{"compound": "H-terminated Si(110) except at the reaction site", "system": "reaction SiHCl3(g) → SiHCl2* + Cl* (dissociative adsorption) at two bonded surface atoms (bare Si and bare Si), surface supercell of 1.25 nm²", "method": "r²SCAN+rVV10", "difference in zero-point energy between the transition state and the adsorbed state [eV]": 0.00, "zero-point energy correction to the transition-state energy relative to the separated reactants [eV]": 0.01, "zero-point vibrational energy (ZPVE) correction to the adsorption energy of the reactant before it reacts [eV]": 0.01, "difference in zero-point energy between the product and the separated reactants (product minus reactants) [eV]": 0.04}